1. α-quartz GeO2 in No. 152, germanium-site magnesium, net spin 4 μB at charge +2 and 3 μB at charge +1, in a metastable form at charge +1: HISS + one-dimensional multiphonon theory with HSE06 coupling (remark: it has rearranged away from the named sites; the same atoms are lower as another defect; the spin is unsure; a real capture probably passes through an excited state; the repulsion is overstated; such values missed their lab check badly, and real capture can be far faster) direct MPE hole capture cross section at 300 K (initial charge +1) 1.2e-23 cm²
2. a single Al adatom at a B step (with a triangular microfacet) of Rh(111): RPBE (remark: the same calculation in r2SCAN+rVV10 missed its lab check on barriers) energy barrier for adatom hops across the upper terrace 0.175 eV, diffusion barrier for hopping along the lower step edge 0.275 eV, activation energy for hopping down over the step edge, starting at the upper edge 0.522 eV, Schwoebel barrier for hopping over the step edge (descent saddle less terrace saddle) 0.405 eV, interlayer diffusion barrier by the exchange (push-out) mechanism, from the upper step edge 0.324 eV, Ehrlich-Schwoebel (ES) barrier, exchange mechanism, as descent saddle minus terrace saddle 0.207 eV
3. bare, unpassivated (110) InAs, N atom (in C6H18HfN3; bonded to 2 C and Hf; one of 3 alike) of the adsorbed product of the step Hf(NMe2)4 → Hf(NMe2)3* + NMe2*, coverage 0.64 per nm²: HSE06 ΔSCF on r²SCAN+rVV10 geometries (remark: its lab check passed, but had no case like this; the product may have lower forms) BE(N 1s) relative to E_vac of the surface prior to adsorption (single-line experimental calibration) 402.80 eV
4. OH-terminated amorphous SiO2 (4.1 OH nm⁻²), reaction O-H* + O-SiHMe(OEt)* → (O)2SiHMe* + EtOH (later ligand exchange; following O-H* + SiHMe(OEt)2 → O-SiHMe(OEt)* + EtOH; the grafted Si is bonded to one O of the surface), 1.45 nm² cell: transition-state theory on HSE06-D3(BJ)//r²SCAN+rVV10 (remark: r2SCAN+rVV10 missed its lab check on barriers; one patch of a glass that a learned potential made; the reference surface relaxed to a lower form) log₁₀(k/s⁻¹) for barrier crossing at 100 °C -7.1, log₁₀(k/s⁻¹) for barrier crossing at 200 °C -3.1, log₁₀(k/s⁻¹) for barrier crossing at 300 °C -0.5, log₁₀(k/s⁻¹) for barrier crossing at 400 °C 1.3
5. adsorption structure of MoF6 on bare, non-hydroxylated m-HfO2(001), coverage 0.95 per nm², intact: r²SCAN+rVV10 (remark: not checked against measurements; partly dissociated, with a bond stretched by over 18%; the surface is metastable, as it has a lower form; at best metastable, as a reacted form is lower in r2SCAN+rVV10; a bond of the surface opens) E_slab+ads − E_slab − E_ads,free -3.10 eV
6. amorphous mixed oxide of indium, gallium and zinc in the atomic proportions 3:2:1, O atom (neighbours In at 2.06 Å (which has 5 O), In at 2.07 Å (5 O), In at 2.08 Å (6 O); 2.41 Å from the defect) at an O vacancy (charge +2; the missing O was bonded to 4 In; nearest metals In at 2.4 Å, In at 2.4 Å, In at 2.6 Å, In at 2.7 Å and Ga at 3.3 Å), 1 eV broadening, energy scale calibrated to ZnO's measured peak: LAK with a full core hole on r²SCAN geometries (remark: not checked against measurements; a learned potential made the glass; includes a lasting rearrangement of the glass) absolute height of the 1st of 3 peaks in the oxygen K-edge absorption spectrum 1.00 Mb, maximum cross-section σ_max of O K-edge absorption peak 2 of 3 0.79 Mb, σ_abs at the 3rd of 3 O K-edge peaks 0.34 Mb
7. MgF2 in No. 136, rutile-type structure, in shear on (001) along [010], other stresses relaxed: r²SCAN length of the most stretched Mg–F bond at 35% shear strain 2.113 Å
8. cubic SrTiO3, interstitial silver atom: G₀W₀@r²SCAN + r²SCAN relaxation energies (remark: a lower state may be missing; less sure for a partly filled d or f shell; the host's gap is unsure; not converged with the cell's size; not checked against measurements) ε(2+/3+) − E_v 0.98 eV, ε(+/2+) − E_v 1.38 eV
9. orthorhombic PbZrO3, interstitial gold atom: HSE (remark: a lower state may be missing; spin-orbit coupling matters here, and is left out; the carriers may be the host's own; less sure for a partly filled d or f shell; the host's gap is unsure; this method missed its lab check) ε(+/3+) − E_v 1.21 eV, E_c − ε(+/3+) 2.72 eV, ε(-/+) − E_v 2.83 eV, E_c − ε(-/+) 1.09 eV
10. OsAl in No. 221, silicon diffusion by exchange with a vacancy, starting from Si on Os's site and a vacancy of Os, whose lowest pair has Si moved to Al's site, rich limits set by the pure elements or spontaneous vacancies, ignoring other compounds: r²SCAN (remark: this method missed its lab check; an upper bound; diffusion in real samples may be far faster) Q with thermal equilibrium vacancies (Os-rich limit) 2.93 eV, Q with thermal equilibrium vacancies (Al-rich limit) 2.04 eV
11. isolated Ni(ads) on biaxially strained Pt(111) (ε = −3%, compressive): transition-state theory on r²SCAN+rVV10 (remark: not checked against measurements) site-to-site jump frequency per path along the easiest direction at 25 °C 7e+08 s⁻¹, site-to-site jump frequency per path along the easiest direction at 100 °C 3.8e+09 s⁻¹, site-to-site jump frequency per path along the easiest direction at 250 °C 2.6e+10 s⁻¹, site-to-site jump frequency per path along the easiest direction at 400 °C 7.5e+10 s⁻¹
12. ZrSi2 in No. 63, iron diffusion by exchange with a vacancy, on Zr's site, paired with a vacancy of Zr, axes c < a < b, rich limits set by the pure elements or spontaneous vacancies, ignoring other compounds: RPBE on r²SCAN geometries (remark: the same calculation in r2SCAN missed its lab check; may not be converged with the cell's size; diffusion in real samples may be far faster) Q with thermal equilibrium vacancies (Zr-rich limit) 5.80 eV, Q with thermal equilibrium vacancies (Si-rich limit) 4.14 eV
13. amorphous mixed oxide of indium, gallium and zinc in the atomic proportions 2:3:1, O atom (bonded to 1 In and 2 Ga; 2.96 Å from the defect) at an O vacancy with one H 2.1 Å away (charge -1; as H on metal; the missing O was bonded to 1 In and 2 Ga; the metals nearest to the vacant site are Ga at 1.6 Å, Ga at 1.6 Å, In at 2.3 Å, Ga at 3.5 Å and Ga at 3.8 Å): r²SCAN (remark: not checked against measurements; a learned potential made the glass; metals trap two of the electrons, and in HSE06 such forms are almost never as stable as charge +1; without the cell's charged background, about 0.2 eV higher per unit of positive charge; with the core hole its sign may differ) O 1s binding energy shift without final-state effects, relative to the O average in the defect-free film -0.51 eV, O 1s binding energy shift in the initial-state approximation, relative to the same atom without the defect 0.27 eV
14. ordered Hf0.5Zr0.5O2 in No. 7, yttrium–vacancy complex (Y_Zr–V_O), polar orthorhombic phase, Hf and Zr in alternate (001) planes, charge 0, spin 1/2, on the O site with 1 Hf and 2 Zr at a mean 2.11 Å, about C1 symmetry, nucleus: Zr with 6 O at 2.01 to 2.25 Å, 3.59 Å from the atom with the most spin: PBEsol on HSE06 geometries (remark: the isotropic part lacks core polarization) ⁹¹Zr anisotropic hyperfine coupling constant b (A∥ = a + 2b) -10.6 MHz
15. extra Rh atom in low-density amorphous SiO2, mean over cells' lowest sites: r²SCAN (remark: not checked against measurements; the glass is a bond-switching model) ε(+/2+) − E_v 0.43 eV, ε(0/+) − E_v 3.33 eV, ε(-/0) − E_v 4.70 eV
16. BP (F-43m) with Si on 3.12% of the B sites (1.3×10²¹ cm⁻³), periodic array of neutral dopants, at the undoped r2SCAN lattice, no spin-orbit coupling: HSE06 on r²SCAN geometries (remark: not checked against measurements) number of free electrons donated by each dopant atom 1, computed band gap E_g of the undoped host 1.961 eV
17. gaseous Re(N(CH3)2)Cl4: ωB97X-D3(BJ) magnitude of the dipole moment 5.64 D
18. CH3CH(CH3)OH* dissociation to CH3CH(CH2)OH* + H* on N(CH3)2/Mo(110) with 4.5 N(CH3)2 species/nm², 1.12 nm² cell: harmonic transition-state theory on rev-vdW-DF2 (remark: this method missed its lab check on clean surfaces' barriers; the layer rearranges into a higher form than its reference, and a lower one may exist; may be too fast, as any rise to the separated fragments isn't counted) lg(k_fwd/s⁻¹) at 200 °C 1.4, lg(k_fwd/s⁻¹) at 300 °C 2.9, lg(k_fwd/s⁻¹) at 400 °C 4.1, base-10 logarithm of the reaction probability per incident gas molecule at 300 °C, if not blocked by the layer -10.3
19. h-BN, magnesium–oxygen complex (Mg_B–O_N), at the measured lattice, charge -1, spin 1/2, about Cs symmetry, nucleus: N with 3 B at 1.43 to 1.48 Å, 1.48 Å from the atom with the most spin, mean of 2 alike: r²SCAN on HSE06 geometries (remark: in a test radical the isotropic part was over 25% off the all-electron value) a_iso(¹⁴N) 12.9 MHz, nitrogen-14 anisotropic hyperfine parameter (A∥ − a)/2 1.96 MHz
20. HfN in No. 225, cadmium diffusion by exchange with a vacancy, on Hf's site, paired with a vacancy of Hf, rich limits set by the pure elements or spontaneous vacancies, ignoring other compounds: optB86b-vdW on r²SCAN geometries (remark: the same calculation in r2SCAN missed its lab check; diffusion in real samples may be far faster) Q with thermal equilibrium vacancies (Hf-rich limit) 5.91 eV, Q with thermal equilibrium vacancies (N-rich limit) 4.25 eV
21. gas-phase dissociative ionization e⁻ + Nb(O)HEt2 → Nb(O)Et2⁺ + H + 2 e⁻: r²SCAN-D4//ωB97X-D3(BJ) (remark: not checked against measurements) E_th (thermochemical, 0 K) 9.33 eV
22. hydroxylated α-Al2O3(1-102), with 4.1 terminal OH and 4.1 bridging OH per nm², band of the Al-O stretch of OH bonded to Al (one mode per cell) at the reacting site before the step O-H* + SiMe3(NMe2) → O-SiMe3* + HNMe2, 1.2 nm² cell: rev-vdW-DF2 ⟨d⟩ of the stretching bonds 1.806 Å
23. Cu3Au in No. 221, brittle cleavage parallel to the (100) crystallographic plane, L12 structure, cut between atomic planes 1.87 Å apart, with Cu outermost on one side and Cu and Au on the other: r²SCAN energy per unit area to pull the two half-crystals rigidly apart by 1.05 Å 1.781 J m⁻², energy per unit area to pull the two half-crystals rigidly apart by 1.4 Å 2.249 J m⁻², energy per unit area to pull the two half-crystals rigidly apart by 1.9 Å 2.665 J m⁻², energy per unit area to pull the two half-crystals rigidly apart by 2.6 Å 2.943 J m⁻², energy per unit area to pull the two half-crystals rigidly apart by 3.6 Å 3.076 J m⁻², unrelaxed cleavage energy at full separation 3.110 J m⁻²
24. structurally rearranged OH-functionalized amorphous Ta2O5 that has adsorbed 6.3 HCl molecules per square nanometer, 1.27 nm² cell: r²SCAN+rVV10 (remark: a rebuilt layer, which a real surface needn't reach; one patch of a glass that a learned potential made; the starting surface has a lower form) average Bader charge on added Cl atoms coordinated to 1 Ta -0.64 e, r(Cl-Ta), average bond length for added Cl atoms bonded to 1 Ta 2.429 Å
25. non-crystalline In-Ga oxide of metal composition In:Ga = 1:2, Ga atom (bonded to 4 O; 2.95 Å from the defect) at an O vacancy holding two H (charge +2; as one H on metal and a hydroxyl; the missing O was bonded to 3 Ga; nearest metals Ga at 2.0 Å, Ga at 2.1 Å, Ga at 2.3 Å, Ga at 2.8 Å and Ga at 3.1 Å): r²SCAN (remark: not checked against measurements; a learned potential made the glass; without the cell's charged background, about 0.2 eV higher per unit of positive charge; with the core hole its sign may differ) Ga 1s binding energy shift without final-state effects, relative to the Ga average in the defect-free film 0.28 eV, Ga 1s binding energy shift in the initial-state approximation, relative to the same atom without the defect 0.18 eV
26. bilayer of GaSe-type Ga2SSe (Se-Ga-Ga-S from the bottom) on SnS2 sliding from AbC AbbA to AbC BccB stacking, sites lettered from the bottom, anions in capitals, strained to a common lattice: LDA (remark: not checked against measurements) lattice parameter 3.620 Å, change in the electrostatic potential step (top vacuum minus bottom vacuum) 6.8 mV, 2D ferroelectric polarization (half the magnitude of the out-of-plane dipole change per area on switching) 0.030 pC/m, sliding energy barrier per cell from AbC AbbA stacking 17.17 meV per unit cell, ΔE_slide/A out of AbC AbbA stacking 1.513 meV Å⁻², sliding barrier height leaving AbC BccB stacking 16.35 meV per unit cell
27. complex of hydrogen with silicon-site platinum close to where Si3N4 meets (001)-oriented Si, 3.9 Å into the Si from interface 1: r²SCAN (remark: one site in one model; not checked against measurements) defect level (+1/0) above E_V of silicon 0.08 eV, defect level (0/-1) above E_V of silicon 0.37 eV
28. unsupported (-111) nanosheet comprising 6 cationic layers of m-ZrO2 (P21/c), with 2 H2O taken up on each face, doped with 1 Ge for Zr per 44 Å² cell, dopants in the second cation layer: one-shot HSE06 on r²SCAN+rVV10 orbitals and geometries (remark: not checked against measurements) Ge solution energy with rutile GeO2 as reactant and monoclinic ZrO2 as product 1.011 eV per Ge
29. wurtzite GaN in P63mc, As on N's site next to Zn on Ga's site, charge 0, spin 1/2, about Cs symmetry, nucleus: Ga with 4 N at 1.93 to 1.97 Å, 3.24 Å from the atom with the most spin: r²SCAN on HSE06 geometries (remark: the isotropic part lacks core polarization; in a test radical the isotropic part was over 25% off the all-electron value) gallium-69 contact hyperfine constant -11.8 MHz, b(⁶⁹Ga) (axial hf term, A∥ = a + 2b) 0.57 MHz
30. vitreous WO3, reaction W-O + H2S → W-SH + H-O of one molecule with one W-O bond, at one 1.7 Å bond picked for a low transition state, with the attacked W bonded to 4 O, and the leaving O to 1 W: rev-vdW-DF2 on r²SCAN+rVV10 geometries (remark: the same calculation in r2SCAN+rVV10 missed its lab check on reaction energies; a learned potential made the glass; other bonds change too; its cells are open ones, with large voids; the search is unsure in glasses with a metal; the attacked bond doesn't fully break) reaction energy ΔE referenced to the isolated molecule and the bare glass, negative if favorable -0.93 eV
31. addition reaction CrO2Cl2 + BCl3 → CrO(BCl2O)Cl3 in the gas phase: transition-state theory with Eckart tunneling on CCSD(T)//ωB97X-D3(BJ) (remark: not checked against measurements; part of the path wasn't followed, so the barrier may be higher; may be far slower at low pressure; its basis overbinds saddles with such heavy atoms, so the barrier is probably too low) log10 rate constant (cm3 molecule-1 s-1, 100 °C, high-P limit) -25.4, log10 rate constant (cm3 molecule-1 s-1, 200 °C, high-P limit) -23.2, log10 rate constant (cm3 molecule-1 s-1, 300 °C, high-P limit) -21.8, log10 rate constant (cm3 molecule-1 s-1, 400 °C, high-P limit) -20.8
32. 4H-SiC in P63mc, S on C's site next to vanadium (V, which isn't a vacancy) on Si's site, 4H polytype, charge 0, spin 3/2, on the quasi-cubic site of C and the quasi-cubic site of Si, about Cs symmetry: HSE N↑ − N↓ summed over all C atoms 0.27 electrons, N↑ − N↓ summed over all S atoms 0.07 electrons, N↑ − N↓ summed over all Si atoms 0.39 electrons, N↑ − N↓ summed over all V atoms 2.27 electrons